DFT results

Q: What does r2SCAN+rVV10 give for YNi2Si2 [I4/mmm]?
A: The average interband ε_2 from 800 to 2500 nm is 27.5, the mean absorption cross section per unit volume of a small sphere in water at wavelengths from 700 to 1350 nm is 7.2 μm² per μm³ and the mean absorption cross section per unit volume of a small sphere in water at wavelengths from 400 to 700 nm is 21.8 μm² per μm³.

Task: estimate the AMSET without the carriers' screening of phonons (r2SCAN's bands fitted to HSE06's, with spin-orbit coupling) result for TaRhSn [F-43m].
Answer: AMSET-calculated hole mobility μ_h at 600 K 15 cm² V⁻¹ s⁻¹, p-type PF_max (AMSET, 600 K) 69.8 μW/(cm K²), S (AMSET, p = 10¹⁹ cm⁻³, T = 600 K) 552 uV/K, figure of merit zT at 600 K and optimal hole doping, using an assumed value of κ_l 1.42, hole mobility μ_h at 600 K along the second-highest-mobility axis (AMSET) 15 cm² V⁻¹ s⁻¹ and polar optical phonon scattering rate of holes in the pure crystal at 600 K 72.3 per ps